[r2SCAN+rVV10] AlS (R3m): volumetric mass density = 2.25 g/cm³, signed distance to the hull of all other phases (positive above) = 40 meV/atom, cohesive energy per atom = 4.42 eV per atom
[r2SCAN+rVV10] NdPtI (P-3m1): E_form = -1.36 eV per atom